First-principles data

With r²SCAN on r²SCAN+rVV10 geometries, we obtain for a C atom (bonded to 3 H and N; one of 8 alike) of intact adsorbed Zr(NMe2)4 on SiO2 (amorphous, 4.1 surface OH per nm²) (coverage 0.69 per nm²) (remark: one small patch, and a learned potential made the glass; the surface is metastable, as it has a lower form; at best metastable, as a reacted form is lower) a ground-state Bader charge of C of 0.35 e, a net Bader charge of the core-ionized carbon atom, core-hole charge included of -0.79 e, a Bader electron gain ΔN of the adsorbate in response to core ionization (overestimates the transferred charge) of 0.10 and a peak-to-peak variation of the initial-state carbon 1s shift among like atoms of 0.48 eV.